Calculated properties

[r²SCAN+rVV10] (112̄0)-oriented α-AlF₃, vacancy left by removing a top Al atom (originally bonded to 5 F) and 3 F, 1.39 nm² cell (remark: not checked against measurements): change in energy once the other metal atoms can change sites = -0.94 eV
[r²SCAN+rVV10] (110) surface of CuCl, vacancy left by removing a top Cu atom (originally bonded to 3 Cl) and 1 Cl, 1.60 nm² cell (remark: not checked against measurements; the whole slab distorted, so it may not be the real surface): change in energy once the other metal atoms can change sites = -0.25 eV